First-principles data

formula, symmetry, case, theory, substitution energy E_sub [eV]
MoCoGa, "F-43m, No. 216", "point defect W_Mo, 1 of 8 replaced", r2SCAN meta-GGA, 0.2
tetragonal Pt2Si, -, "point defect Pb_Pt, 1 of 16 replaced", HSE06 hybrid DFT, 4.5